Q: What does r²SCAN give for a (310) slab of cubic WZn3 [Pm-3m]?
A: The surface energy per unit area is 2.15 J/m2.